DFT (r2SCAN) run on Ca₃Pt₂P₃ in Cmcm, No. 63 finished: avg. Im ε_inter for λ from 800 to 2500 nm = 10
DFT (r2SCAN) run on CrNi₂ in Cmcm, No. 63 finished: average Bader charge of Cr = 0.72 e, average Bader charge of Ni = -0.36 e
DFT (r2SCAN) run on Hf2CuGe4 in Cmcm finished: C44 = 87.9 GPa, C55 = 104 GPa, C66 = 87.6 GPa
r²SCAN+U+rVV10 run on Tl2CuCrBr6 in Fm-3m finished: shortest Cr–Br distance = 2.53 Å, shortest Cu–Br distance = 2.58 Å, shortest Tl–Br distance = 3.62 Å